Computed values

α-cristobalite SiO2(101) with a single-silanol surface concentration of 4.9 × 10¹⁴ cm⁻², reaction O-GeH3* + H2O → O-GeH2(OH)* + H2 (co-reactant's ligand exchange; following O-H* + Ge2H6 → O-GeH3* + GeH4; the grafted Ge is bonded to one O of the surface; GeH3 = germyl), 1.63 nm² cell | r2SCAN+rVV10 (remark: this method missed its lab check on barriers) | Ea (from the adsorbed state): 1.73 eV | transition-state energy relative to the separated reactants: 1.00 eV | backward activation energy from the adsorbed product complex: 1.70 eV